First-principles data

formula; space group; system; theory; remark; result
YPSe4; P-1; sheet, 1 layer; HLE17; -; electron affinity 5.66 eV
Ni6AlTe2; Cm, no. 8; -; r2SCAN+rVV10; -; density of states within about 0.4 eV of the Fermi level 0.718 states/eV per atom
MgRuNiAl; F-43m, no. 216; (1 1 0) surface plane, slab thickness = 16.8 Å; r2SCAN+rVV10; -; work function 4.46 eV
Pb3Hf2SnO9; P3m1, no. 156; phosphorus substituting for oxygen (site 2 of 3), substitution level 1/18; HSE06; doubtful; "calculated widest gap near the Fermi level 1.073 eV; net spin moment of the cell 0.000 μB; largest spin moment on one atom 0.000 μB"
NaInP; C2/m; Ge substituting for P, 1 in 12; AM05; doubtful: it includes the strain energy of another functional's geometry; substitution energy 1.05 eV
Hf2NiZnN; P4/nmm, no. 129; (1 0 0) surface plane, slab thickness = 13.6 Å; r2SCAN; -; surface energy 1.72 J/m2
HfNbSn; I4/mmm, no. 139; -; r2SCAN+SOC; -; calculated band gap 0.00 eV
ZrRh3Ge2; P6_3/mmc, no. 194; -; r2SCAN+SOC; doubtful: it includes the strain energy of another functional's geometry; formation energy -0.81 eV/atom
Mg2LaPt; Cmcm, no. 63; indium substituting for magnesium, substitution level 1/12; LDA; doubtful: it includes the strain energy of another functional's geometry; substitution energy -0.48 eV
MnP-type ZrTe; -; (1 1 0) surface plane, slab thickness = 8.3 Å; v2-sregTM; -; calculated band gap 0.00 eV
ordered In0.25Al0.75Sb; Cm, no. 8; (0 1 0) surface plane, slab thickness = 6.6 Å; LDA; doubtful: it includes the strain energy of another functional's geometry; surface energy 0.70 J/m2
Zr4NbCN4; R-3m, no. 166; neutral antisite carbon on the nitrogen sublattice (next to 6 Zr), 30-atom supercell; r2SCAN; -; "mean outward shift of the defect site's first shell of neighbours -0.015 Å; largest shift of a host atom 0.040 Å"